monoclinic HfAgPO5 (space group C2/c) | TM | formation energy -2.39 eV/atom
Ba2SrNa (space group F-43m) | PBEsol | formation energy 0.08 eV/atom
trigonal Sn2Sc6O (space group P-3m1) | r2SCAN | formation energy -1.16 eV/atom
Mo2NbSi2 (space group P4/mbm) | SevenNet-l3i5 (machine-learned potential) | formation energy -0.40 eV/atom
ZrPd6Pt2 (space group Immm) | LDA (remark: doubtful: it includes the strain energy of another functional's geometry) | formation energy -0.45 eV/atom
rhombohedral SnLa2PbO6 (space group R3) | PBEsol+D3(BJ) (remark: doubtful: it includes the strain energy of another functional's geometry) | formation energy -2.53 eV/atom
cubic RuSi2 (space group Fm-3m) | RPA@PBEsol (remark: doubtful: it includes the strain energy of another functional's geometry) | formation energy -0.14 eV/atom; vs experiment: RuSi2 (phase not stated): formation enthalpy -16 kcal/mol (298 K)
tetragonal ScBaSb (space group P4/nmm) | LDA (remark: doubtful: it includes the strain energy of another functional's geometry) | formation energy -0.83 eV/atom